Calculated properties

When three-coordinate oxygen vacancy neighboring niobium and strontium in HfO2 at a relative chemical potential Δμ(O) of −3 eV is calculated with VASP (HSE06 single points, Freysoldt), the thermal trap depth of the first electron is 2.42 eV, the effective correlation energy U is 0.651 eV and the EB is 2.28 eV.

We ran VASP (HSE06 single points, Freysoldt) on threefold vacancy beside Mg in ZrO2 at Δμ(O) = −4.5 eV and found that its thermal trap depth of the first electron is 0.984 eV, its optical trap energy of the first electron is 1.96 eV, its effective correlation energy U is 0.697 eV and its EB is 1.62 eV.

We ran VASP (PBEsol, Makov-Payne) on Ge–vacancy complex in Y2O3 with the vacancy on an adjacent fourfold site at Δμ(O) = −2 eV and found that its thermal trap depth of the first electron is 2.09 eV, its optical trap energy of the first electron is 3.65 eV and its effective correlation energy U is -0.838 eV.